First-principles data

Within PBEsol on rescaled r²SCAN geometries (VASP), Ag_Cd at the (0001) I2 stacking fault in CdSe in P63mc (charge state -1) (remark: not checked against measurements; uncertain by about 0.01 eV from the potential step across the fault) is found to have a dopant segregation energy at the site closest to the fault plane, taken from the side of the polar fault with the lower dopant energy, negative values meaning segregation is favored of 0.010 eV and a minimum segregation energy over sites near the planar fault, for the side of the polar fault on which the defect has the lower energy, negative if bound to the fault of -0.003 eV.

Al-terminated NiAl(100) with one Al atom in the surface plane replaced by Ta was studied in RPBE on rescaled rev-vdW-DF2 geometries (remark: the same calculation in rev-vdW-DF2 missed its lab check on pure metals), where its energy of the impurity at this site relative to the same kind of site 5.7 Å deep (negative means more stable here) equals 0.08 eV.

Boron on a nitrogen site at a coherent twin boundary on (111) passing through the cation plane in HfN in Fm-3m was studied in r2SCAN (remark: not checked against measurements; the reference site may not be converged), where its E_seg at the site nearest the fault plane, negative for binding equals 0.181 eV, its segregation energy at the lowest-energy site near the fault (negative = bound) equals -0.023 eV and its Δγ per 1% of sites (dilute random solution estimate) equals 9.7 mJ/m².

Within r2SCAN, cadmium on the titanium sublattice at the γus configuration for (10-10) slip by 1/3[-12-10] in Ti in P63/mmc (remark: not checked against measurements; this method probably overstates the magnetism) is found to have an E_seg at the site nearest the fault plane, negative for binding of -0.140 eV and a segregation energy at the lowest-energy site near the fault (negative = bound) of -0.204 eV.

Sn-substituted ZrSi2(021) (Si-terminated, one Si → Sn, site depth 0.4 Å) (axes c < a < b) was studied in r²SCAN+rVV10 on rescaled rev-vdW-DF2 geometries (remark: the same calculation in rev-vdW-DF2 missed its lab check on pure metals; reference state: not fully relaxed), where its energy of the impurity at this site relative to the same kind of site 5.3 Å deep (negative means more stable here) equals -1.00 eV.

Zr on C's site at the intrinsic stacking fault on (111) in C in Fd-3m (charge 0) was studied in r²SCAN (VASP) (remark: not checked against measurements; a lower structure may be missing), where its E_seg at the site nearest the fault plane, negative for binding equals -0.953 eV and its Δγ per 1% of sites (dilute random solution estimate) equals -22.7 mJ/m².

Within r²SCAN+rVV10 on rescaled rev-vdW-DF2 geometries, Ir in place of one Si atom in the top plane of the Si-terminated IrSi(011) surface (axes b < a < c) (remark: the same calculation in rev-vdW-DF2 missed its lab check on pure metals; reference state: a whole plane shifted sideways, so it may depend on the slab's size) is found to have an energy of the impurity at this site relative to the same kind of site 4.5 Å deep (negative means more stable here) of -0.60 eV.

Interstitial H at the quadruple Shockley stacking fault (4,4) on (0001) in SiC in P63mc (4H polytype, Zhdanov numbers counted towards the Si face, charge +1) was studied in r²SCAN (VASP) (remark: not checked against measurements; a relaxation didn't converge; uncertain by about 0.01 eV from the potential step across the fault), where its segregation energy at the lowest site near the fault centre, negative if bound, from the lower-energy side of the polar fault equals 0.074 eV.

Within PBEsol on r²SCAN geometries, Mn on Ga's site at the extrinsic stacking fault on (0001) in GaN in P63mc (charge -1) (remark: not checked against measurements) is found to have a dopant segregation energy at the site closest to the fault plane, taken from the side of the polar fault with the lower dopant energy, negative values meaning segregation is favored of 0.126 eV and a minimum segregation energy over sites near the planar fault, for the side of the polar fault on which the defect has the lower energy, negative if bound to the fault of -0.014 eV.

Within r²SCAN+rVV10 on rescaled rev-vdW-DF2 geometries, the Sc-on-Si antisite defect 2.1 Å under the Sc-terminated (010) face of ScSi (lattice parameters c < a < b, Sc relaxed off-site) (remark: the same calculation in rev-vdW-DF2 missed its lab check on pure metals; a host atom moved far off its site; reference state: run without spin, though it may be magnetic) is found to have an energy of the impurity at this site relative to the same kind of site 5.4 Å deep (negative means more stable here) of -0.33 eV.

Within rev-vdW-DF2, Sc in place of one Ni atom 0.7 Å below the Ni-terminated δ-Ni2Si(100) surface (axes b < a < c, Sc relaxes off the site) (remark: this method missed its lab check on pure metals; run without spin, though it may be magnetic; reference state: a whole plane shifted sideways, so it may depend on the slab's size) is found to have an energy of the impurity at this site relative to the same kind of site 3.8 Å deep (negative means more stable here) of -0.92 eV.

Zr in place of one Si atom 0.6 Å below the Co/Si-terminated CoSi(100) surface was studied in rev-vdW-DF2 (remark: this method missed its lab check on pure metals), where its energy of the impurity at this site relative to the same kind of site 4.4 Å deep (negative means more stable here) equals -1.07 eV.

Within PBEsol on r²SCAN geometries, selenium replacing sulfur at the intrinsic stacking fault on the (111) plane in ZnS in F-43m (charge state 0) (remark: not checked against measurements) is found to have an E_seg at the site nearest the fault plane, negative for binding of -0.003 eV.

Ir in place of one Rh atom 0.2 Å below the Al/Rh-terminated RhAl(110) surface was studied in r²SCAN+rVV10 on rescaled rev-vdW-DF2 geometries (remark: the same calculation in rev-vdW-DF2 missed its lab check on pure metals; reference state: run without spin, though it may be magnetic), where its energy of the impurity at this site relative to the same kind of site 4.3 Å deep (negative means more stable here) equals 0.00 eV.

Within r2SCAN, Cr on Os's site at the I2 stacking fault on (0001) in Os in P63/mmc (remark: not checked against measurements; the guest's magnetic state differs between sites) is found to have an E_seg at the site nearest the fault plane, negative for binding of -0.105 eV.

Within r²SCAN (VASP), O substituting for Si at the I3-type (T2) stacking fault on the (0001) plane of Si in P63/mmc (charge state 0) (remark: not checked against measurements) is found to have an E_seg at the site nearest the fault plane, negative for binding of 0.044 eV, a segregation energy at the lowest-energy site near the fault (negative = bound) of 0.009 eV and a Δγ per 1% of sites (dilute random solution estimate) of 5.1 mJ/m².

Phosphorus replacing platinum at the intrinsic stacking fault on the (111) plane in Pt in Fm-3m was studied in RPBE on r²SCAN geometries (remark: not checked against measurements; a lower structure may be missing), where its E_seg at the site nearest the fault plane, negative for binding equals -0.175 eV.

V on Re's site at the I2 stacking fault on (0001) in Re in P63/mmc was studied in PBEsol on r²SCAN geometries (remark: not checked against measurements), where its E_seg at the site nearest the fault plane, negative for binding equals -0.327 eV.

one sulfur atom incorporated substitutionally on the titanium sublattice 4.2 Å beneath the C49-TiSi2(021) surface terminated by silicon (axes a < c < b, S relaxes off the site) was studied in rev-vdW-DF2 (remark: this method missed its lab check on pure metals; the real surface would probably be partly covered by its own adatoms; reference state: metastable, as a structure with a displaced host atom lies lower), where its energy of the impurity at this site relative to the same kind of site 4.5 Å deep (negative means more stable here) equals 0.44 eV.